| Formula | Symmetry | System | Method | Remark | Result |
|---|---|---|---|---|---|
| I | Cmcm | Te substituting for I (site 2 of 2), 1 in 32 | r2SCAN+D3(BJ) | - | unit cell dimension a 7.238 Å; unit cell dimension b 5.030 Å; c-axis lattice parameter 9.413 Å; average distance from the impurity site to the 2 nearest atoms 2.736 Å; change in average atomic volume 0.003 % |
| LaPd2Ga | P63/mmc | (10-10) surface, 3.8 Å film | vdW-DF3-opt1 | - | average DOS within approximately ±0.2 eV of the Fermi level 0.778 states/eV per atom |
| monoclinic HfMg3N6Ti2 | C2/m, No. 12 | N-site C (CN) (site 2 of 2), 1 in 18 | r2SCAN | - | unit cell dimension a 5.332 Å; unit cell dimension b 9.232 Å; c-axis lattice parameter 5.344 Å; average distance from the impurity site to the 6 nearest atoms 2.184 Å; change in average atomic volume 0.748 % |
| Pb2HfTiO6 | P-1 | Se substituting for O (site 6 of 6), 1 in 24 | CAM-B3LYP | - | theoretical width of the largest electronic gap close to EF 6.547 eV; theoretical HOMO-LUMO gap 6.547 eV |
| cubic In2OSc6 | Fm-3m, No. 225 | neutral O vacancy (VO), 36-atom cell | LDA | - | average DOS within approximately ±0.4 eV of the Fermi level 1.075 states/eV per atom |
| monoclinic C2Hf2N5Ti5 | C2/m, No. 12 | - | optB88-vdW | - | average DOS within approximately ±0.4 eV of the Fermi level 0.343 states/eV per atom |
| tetragonal MgPd2Y | P4/mmm, No. 123 | - | PET-OMat-S (machine-learned potential) | without LO-TO splitting | top zone-centre optical mode 260 cm-1 |
| Fe3C | R-3c | - | PBEsol | - | average DOS within approximately ±0.4 eV of the Fermi level 0.904 states/eV per atom; spin polarisation in the vicinity of the Fermi level -34.28 %; maximum local spin moment 1.780 Bohr magnetons |
| rhombohedral AsCuSSi | R3m, No. 160 | (11-20)-oriented surface, 9.4 Å film | HSE06 | - | theoretical band-gap energy 0.99 eV |
| hexagonal Co3Ni3Pt | P63/m, No. 176 | (0001)-oriented surface, 10.2 Å film | HSE06 | doubtful: it includes the strain energy of another functional's geometry | E_surf 1.27 J/m^2 |
| orthorhombic Br3FeTl | Pnma, No. 62 | (010)-oriented surface, 5.7 Å film | HISS | - | theoretical band-gap energy 3.24 eV |
| moncheite (platinum ditelluride) | - | Te-site Sn (SnTe), 5.56% Sn | SOGGA | - | average DOS within approximately ±0.4 eV of the Fermi level 0.340 states/eV per atom |
| monoclinic Ag3Al | C2/c, No. 15 | (001)-oriented surface, 11.7 Å film | r2SCAN+D3(BJ) | - | E_surf 1.23 J/m^2 |
| ScNb2Si2 | P4/mbm | - | r2SCAN+D3(BJ)-ATM | - | volume per atom 16.3 Å3/atom |
| NbPt | - | (100) film, about 9 Å thick, with Ta for the outermost Nb | r2SCAN | - | average DOS within approximately ±0.2 eV of the Fermi level 1.006 states/eV per atom |
| orthorhombic AgLa2Mg4Pt | Amm2, No. 38 | neutral Ag vacancy (VAg), 32-atom cell, from the pure elements | PET-OMat-S (machine-learned potential) | - | E_f 1.07 eV |